Computed values

near-interface C_Si defect in SiO2/4H-SiC(1-100), 1.1 Å into the 4H-SiC from interface 1, at a site bonded to 3 C + 1 O / hybrid DFT (HSE06) (remark: one site in one model; a metastable level; includes a wider rearrangement of the stack; its rebonding leaves an atom further out short of a bond; this method missed its lab check; includes rebonding) / vertical level above valence band of 4H-SiC (charge +2 to +1): 1.74 eV / relaxation energy after the vertical transition (charge +2 to +1): 1.55 eV / mass-weighted displacement ΔQ between the charge states (+2/+1): 11.7 amu^½ Å